Mg1 Pb3 S4 (C2/m, no. 12), Mgᵢ⁰, 48-site supercell, all Δμ = 0 relative to the elemental phases
functional: DFT-PBEsol
remark: doubtful
formation energy: 0.70 eV

Cd3Zn3S4Se2 (P-4m2), neutral Zn vacancy (next to 2 S and 2 Se), 24-atom cell, from the pure elements
functional: r²SCAN+D3(BJ)-ATM
formation energy: 4.21 eV

Pb7 S3 Se4 (C2/m, no. 12), v_Pb⁰ (next to 2 S and 4 Se), 28-site supercell, all Δμ = 0 relative to the elemental phases
functional: DFT (r2SCAN)
formation energy: 2.46 eV

Cs2 Ga3 (Fmmm, no. 69), v_Cs⁰ (18-fold site), 30-atom host supercell, Cs-rich regime
functional: hybrid DFT (HSE06)
remark: doubtful: it includes the strain energy of another functional's geometry
formation energy: 0.27 eV

Ir1 Ru1 Sc1 Ta1 (F4̄3m, no. 216), Ru_Sc⁰, 32-site supercell, all Δμ = 0 relative to the elemental phases
functional: hybrid DFT (HSE06)
remark: doubtful: it includes the strain energy of another functional's geometry
formation energy: 1.17 eV

Al1 La2 Pd3 Zn4 (P4̄m2, no. 115), La_Pd⁰ (8-fold site), 30-site supercell, all Δμ = 0 relative to the elemental phases
functional: DFT (r2SCAN)
formation energy: 2.21 eV

Au1 Ca2 Cu1 P2 (P6̄m2, no. 187), Au_Ca⁰, 24-site supercell, all Δμ = 0 relative to the elemental phases
functional: hybrid DFT (HSE06)
remark: doubtful: it includes the strain energy of another functional's geometry
formation energy: 3.50 eV

Al5 Co1 Cu3 Ni1 (P4mm, no. 99), v_Cu⁰ (site 1 of 3), 40-site supercell, all Δμ = 0 relative to the elemental phases
functional: SevenNet-0 (machine-learned potential)
remark: doubtful: it relaxed to a cell whose proportions differ from the given one's by over 8%
formation energy: 0.45 eV

CoNi3Si8 (Fmmm), neutral Co-on-Si antisite, 24-atom cell, from the pure elements
functional: PET-OMat-S (machine-learned potential)
formation energy: 0.55 eV

Br6 Hf1 V1 (P3̄1m, no. 162), Hfᵢ⁰, 24-site supercell, all Δμ = 0 relative to the elemental phases
functional: DFT (LDA)
remark: doubtful: it includes the strain energy of another functional's geometry
formation energy: 1.39 eV

Br1 I1 Pb1 (R3̄m, no. 166), Cuᵢ⁰, 24-site supercell, all Δμ = 0 relative to the elemental phases
functional: HSE06+D3(BJ)
remark: doubtful: it includes the strain energy of another functional's geometry
formation energy: 2.09 eV

Hf5TiC2N4 (P-3m1), neutral Hf vacancy (site 2 of 3), 36-atom cell, from the pure elements
functional: r²SCAN+SOC
formation energy: 1.97 eV